cubic BeTe (space group F-43m), (110) slab, atoms: as cut, against: water | r²SCAN+rVV10 | semilocal ionisation energy: 4.95 eV | semilocal electron affinity: 2.79 eV
Ba15MgSn8O32 (space group Cm) | r²SCANh | energy of formation: -2.56 eV/atom
Hf3O3N2 (space group Cmcm) | r2SCAN | density: 9.10 g/cm³ | energy above competing phases: 25 meV/atom | cohesive energy: 7.61 eV/atom
tetragonal Ga2GeTe (space group I-42d) | r2SCAN | energy of formation: -0.24 eV/atom
TiZn8Si7Sb16 (space group I-4) | HSEsol | energy of formation: -0.01 eV/atom
Sr5CaNb36O96 (space group C2) | r2SCAN | energy of formation: -2.97 eV/atom
orthorhombic CeTh2O6 (space group Immm) | derived from HSE06, and from the study of self-trapping (r²SCAN, with the carrier's self-interaction removed) | theoretical band gap less the depth of the self-trapped hole's level: 2.55 eV
Zn2TaN3 (space group Cmc21) | r²SCAN+rVV10 | net moment: 0.00 μB/atom
trigonal Mo2Te3Se (space group P3m1) | a fit to the RPA's screening (on r²SCAN's bands) | inverse range of the screening: 1.31 Å⁻¹
Bi4Se5S (space group C2/m) | r²SCAN+rVV10 | volume: 29.8 Å³/atom
rhombohedral Na6CuGe2 (space group R-3m), (10-11) slab | r2SCAN | work function: 2.43 eV
triclinic Cd31NiSe32 (space group P-1) | r2SCAN | largest atomic moment: 1.43 μB | magnetisation: 0.00 T | lead of parallel spins over the best other order: -3 meV per magnetic atom
hexagonal Y2Fe5Ni3B2 (space group P6mm) | r2SCAN | volume: 12.9 Å³/atom
monoclinic BaSeO3 (space group P21/m) | HSE06 | theoretical least direct gap: 5.28 eV | theoretical band gap with spin-orbit coupling: 5.28 eV
α-MnMoO4 (space group C2/m), element: O, face: (0 0 1) | r²SCAN+U | energy of a vacancy of O in a face: 3.70 eV
monoclinic NaSbO2 (space group C2/c) | HSE06 | theoretical band gap: 2.33 eV